Cu (Fm-3m, no. 225), magnesium replacing copper at the pure edge (1/2)⟨110⟩ dislocation, slip vector 1/2⟨110⟩ on (111), line sense along ⟨112⟩, one defect per 8.7 Å of dislocation length by PBEsol (remark: the same calculation in r2SCAN missed its lab check) -> E_b to the dislocation, positive if attractive 0.33 eV
Mo (Im-3m), Zn on Mo's site at the 1/2⟨111⟩ edge dislocation, Burgers vector 1/2⟨111⟩, line along ⟨112⟩, glide plane (110), one defect per 7.7 Å of line by PBEsol (remark: the same calculation in r2SCAN missed its lab check in other metals) -> E_b to the dislocation, positive if attractive 0.78 eV
SiC (P63mc), F on C's site at the Si core of the basal 30° Shockley partial, 4H polytype, Burgers vector 1/3⟨1-100⟩, line along ⟨11-20⟩, glide plane (0001), core structure: glide set, with its core atoms paired along the line, one defect per 12.3 Å of line by HSE06 on r²SCAN geometries (remark: the same calculation in r2SCAN missed its lab check in Si) -> defect–dislocation interaction energy at defect charge q = +1, with attraction counted as positive 1.81 eV, defect–dislocation interaction energy at defect charge q = -1, with attraction counted as positive 2.95 eV
Si (Fd-3m, no. 227), Ag interstitial at the 30° Shockley partial dislocation, Burgers vector 1/6⟨112⟩, line along ⟨110⟩, glide plane (111), core structure: glide set, with its core atoms paired along the line, one defect per 15.4 Å of line by HSE06 on r²SCAN geometries (remark: the same calculation in r2SCAN missed its lab check) -> defect–dislocation binding energy at E_F = E_V + 0.16 eV, positive for attraction 1.33 eV, defect–dislocation binding energy at E_F = E_V + 1.11 eV, positive for attraction 1.51 eV
GaAs (F-43m), Mg on Ga's site at the Ga core of the 30° Shockley partial, Burgers vector 1/6⟨112⟩, line along ⟨110⟩, glide plane (111), core structure: glide set, with its core atoms paired along the line, one defect per 16.0 Å of line by dielectric-dependent r²SCAN hybrid on r²SCAN geometries (remark: the same calculation in r2SCAN missed its lab check in Si; includes the potential of a charged line, which depends on the cell) -> defect–dislocation interaction energy at defect charge q = -1, with attraction counted as positive 0.23 eV